{"compound": "TaCo", "space_group": "Cmcm", "system": "(110) surface, 8.5 Å film", "method": "PET-OMAD-S (machine-learned potential)", "surface energy [J/m²]": 2.65}
{"compound": "tetragonal TiCoNiCu", "space_group": "P4mm", "system": "(110) slab, 6.3 Å thick layer", "method": "LDA", "remark": "doubtful: it includes the strain energy of another functional's geometry", "surface energy [J/m²]": 2.32}
{"compound": "Zr4Co", "space_group": "Ibam", "system": "(010) surface, 12.6 Å film", "method": "r2SCAN", "surface energy [J/m²]": 1.56}
{"compound": "cubic EuPtGe", "space_group": "P213", "system": "(001) slab, 12.9 Å thick layer", "method": "PBEsol", "surface energy [J/m²]": 1.22}
{"compound": "cubic ScAuAgGa", "space_group": "F-43m", "system": "(110) slab, 9.2 Å thick layer", "method": "r²SCAN+SOC", "remark": "doubtful: it includes the strain energy of another functional's geometry", "surface energy [J/m²]": 1.04}
{"compound": "trigonal Au6GeBi2", "space_group": "P-3m1", "system": "(0001) slab, 12.3 Å thick layer", "method": "LDA", "remark": "doubtful: it includes the strain energy of another functional's geometry", "surface energy [J/m²]": 0.86}
{"compound": "Co2Cu5", "space_group": "Immm", "system": "(100) surface, 6.1 Å film", "method": "PBEsol", "surface energy [J/m²]": 2.15}
{"compound": "CsBr3", "space_group": "R-3m", "system": "(11-20) surface, 12.8 Å film", "method": "PBEsol", "surface energy [J/m²]": 0.08}
{"compound": "ErRu2Si2", "space_group": "I4/mmm", "system": "(100) surface, 8.3 Å film", "method": "PBEsol", "surface energy [J/m²]": 2.35}
{"compound": "orthorhombic In5Al", "space_group": "Cmmm", "system": "(100) slab, 10.1 Å thick layer", "method": "r2SCAN", "surface energy [J/m²]": 0.31}
{"compound": "tetragonal HfNb2Ga2", "space_group": "P4/mbm", "system": "(100) slab, 14.0 Å thick layer", "method": "HISS", "remark": "doubtful: it includes the strain energy of another functional's geometry", "surface energy [J/m²]": 2.82}
{"compound": "MgNi2P2", "space_group": "I4/mmm", "system": "(100) surface, 9.6 Å film", "method": "r2SCAN", "surface energy [J/m²]": 1.17}
{"compound": "monoclinic Fr2Na3I5", "space_group": "C2/m", "system": "(010) slab, 9.9 Å thick layer", "method": "PET-MAD-S 1.6 (machine-learned potential)", "surface energy [J/m²]": 0.19}
{"compound": "CrIr2Rh", "space_group": "I-4m2", "system": "(100) surface, 5.6 Å film", "method": "r2SCAN", "surface energy [J/m²]": 2.77}
{"compound": "CaRhIrSn2", "space_group": "P4/nmm", "system": "(100) surface, 6.6 Å film", "method": "MACE-MPA-0 (machine-learned potential)", "surface energy [J/m²]": 0.89}
{"compound": "tetragonal NbGeAs", "space_group": "P4/nmm", "system": "(100) slab, 8.9 Å thick layer", "method": "r²SCAN+D3(BJ)", "surface energy [J/m²]": 1.98}